Calculated properties

r2SCAN+rVV10 run on niobium ditelluride (NbTe2) [R-3m] finished: net moment = 0.28 μB per atom
r²SCAN run on rubidium tetrafluoroaluminate (RbAlF4) [Pmmn] finished: energy of formation = -3.65 eV per atom
r²SCAN run on SiPN3 [Cc] finished: bulk modulus = 148 GPa
r2SCAN+rVV10 run on Fe2Cl5 [C2/m] finished: volume = 22.2 Å³ per atom
r2SCAN+rVV10 run on Zr3Se2S4 [P3m1] finished: energy of formation = -1.72 eV per atom
r2SCAN+rVV10 run on Rh2AsSe3 [P2_1] finished: volume = 17.9 Å³ per atom
r²SCAN run on SrIr2In3 [P6/mmm] finished: energy of formation = -0.27 eV per atom
r²SCAN run on NbO [Pm-3m] finished: energy of formation = -2.22 eV per atom [measured: formation enthalpy -419.9 kJ/mol, or -2.176 eV/atom (298 K)]